Simulation summary

tetragonal Ga₂ZnCuLa (I4̄m2)
functional: DFT-PBEsol
formation energy from the elements: -0.49 eV atom⁻¹

tetragonal NiIrSi₄ (P4/mmm)
functional: DFT (r2SCAN)
formation energy from the elements: -0.47 eV atom⁻¹

orthorhombic InZr₄Sc (Cmmm)
functional: PET-MAD-S 1.6 (machine-learned potential)
formation energy from the elements: -0.19 eV atom⁻¹

monoclinic Cd₂Ag₂Cs₂Te₃Se (C2)
functional: DFT (r2SCAN)
formation energy from the elements: -0.76 eV atom⁻¹

monoclinic Zn₃Cd₂Se₃TeS (Cm)
functional: OFR2
remark: doubtful: it includes the strain energy of another functional's geometry
formation energy from the elements: -0.66 eV atom⁻¹

tetragonal NbHf₂As (P4/mmm)
functional: RPA@r2SCAN
formation energy from the elements: -0.50 eV atom⁻¹

cubic Ta₃MgC (Pm3̄m)
functional: PET-MAD-S 1.6 (machine-learned potential)
formation energy from the elements: -0.12 eV atom⁻¹

tetragonal AgLaSb (I4₁md)
functional: MS-PBEl
formation energy from the elements: -0.82 eV atom⁻¹

tetragonal AlGa₆LaN₈ (P4̄2m)
functional: DFT-PBEsol
formation energy from the elements: -0.66 eV atom⁻¹

ZrGeS2Se2 (P-3m1)
functional: rVV10
formation energy from the elements: -0.89 eV atom⁻¹

monoclinic InPS (P2₁/m)
functional: DFT (r2SCAN)
formation energy from the elements: -0.39 eV atom⁻¹

AgZrZn2 (Amm2)
functional: DFT (r2SCAN)
formation energy from the elements: -0.13 eV atom⁻¹